DFT results

MnNb2MoN2 (space group P4mm) was studied in r2SCAN meta-GGA, where its volume equals 11.8 Å³ per atom.
Mo2SbO6 (space group P42/mnm) was studied in r2SCAN+U (remark: not an altermagnet), where its spin polarisation of a current along its best direction equals 0.00 %, its largest altermagnetic splitting equals 0.00 eV and its mean altermagnetic splitting equals 0.000 eV.
Within r2SCAN+rVV10, cristobalite-type boron arsenate is found to have a density of 3.71 g/cm³, an energy above competing phases of -53 meV/atom and a cohesive energy of 5.33 eV/atom. When BAsO4 (I-4) is measured, the density is 3.64 g/cm³ (tetragonal, 298 K).
Within r2SCAN meta-GGA, Ca3La2As4 (space group Cmcm) (without spin polarization) is found to have a density of 4.48 g/cm³, a cohesive energy of 4.29 eV/atom and a states at Fermi level of 0.033 per eV per atom.
Within r2SCAN meta-GGA, Ca3RhBi3 (space group Cmcm) is found to have a formation energy of -0.77 eV per atom.
In4C4PH12F13 (space group R3m) was studied in r2SCAN meta-GGA, where its formation energy equals -1.45 eV per atom.
FeNb4Te4 (space group P4/mcc) was studied in r2SCAN meta-GGA (remark: the magnetic order is undecided), where its net magnetic moment equals 0.00 μB per atom.
Within r2SCAN+rVV10, Mg2MoSe3 (space group P-1) is found to have a volume of 20.3 Å³ per atom.
Within r2SCANh, PtTiO4 (space group Cmmm) is found to have a theoretical least direct gap of 0.98 eV, a theoretical band gap with spin-orbit coupling of 1.10 eV, a density of 8.05 g/cm³ and an energy above competing phases of 10 meV/atom.
ClF·HF (space group P21) was studied in rev-vdW-DF2, where its formation energy equals -1.00 eV per atom.
Within r2SCAN+U, MnTcO3 (space group R-3) is found to have a bulk modulus of 164 GPa.
Within r2SCAN meta-GGA, Ba12Zn7N6 (space group P-3) (no spin) is found to have a density of 5.16 g/cm³, a cohesive energy of 3.03 eV/atom and a states at Fermi level of 0.29 per eV per atom.
Within r2SCAN meta-GGA, the (101) surface of MnRuIrBe (space group P4mm) is found to have a surface energy of 2.60 J/m².
Within r2SCAN meta-GGA, Nb3NiSi2 (space group Pmm2) is found to have a volume of 15.0 Å³ per atom.
Within r2SCAN meta-GGA, Mn2Ni2SbTe (space group F-43m) is found to have a net magnetic moment of 1.50 μB per atom.
Within r2SCAN meta-GGA, the CoIr2(0001) surface (space group P63mc) is found to have a surface energy of 1.84 J/m².
the Mn3PtN antiperovskite(111) surface was studied in r2SCAN meta-GGA, where its surface energy equals 1.80 J/m².
double perovskite K2NaAlH6 was studied in r2SCAN meta-GGA, where its net magnetic moment equals 0.00 μB per atom.
Within HSE06 hybrid DFT, Y2CuO4 (space group P21/c) is found to have a theoretical band gap of 2.86 eV.
SrZnAl2S5 (space group I4/mcm) was studied in r2SCAN meta-GGA, where its formation energy equals -1.22 eV per atom.
Within HSE06 hybrid DFT, BaFe2O4 (space group Cmc21) is found to have a largest atomic moment of 3.70 μB, a magnetisation of 0.00 T and a lead of parallel spins over the best other order of -307 meV per magnetic atom. As measured, it has an ordered moment of 4.58 μB (for Fe).
Within r2SCAN meta-GGA, TiZnSn6 (space group P-3) is found to have a formation energy of -0.03 eV per atom.
Within r2SCAN+rVV10, BaCuCl4 (space group Cmc21) is found to have a largest atomic moment of 0.51 μB, a magnetisation of 0.00 T and a lead of parallel spins over the best other order of -56 meV per magnetic atom.
Within r2SCAN meta-GGA, YV5Co3 (space group Pmm2) is found to have a density of 6.74 g/cm³, an energy above competing phases of 75 meV/atom, a cohesive energy of 4.70 eV/atom and a states at Fermi level of 0.67 per eV per atom.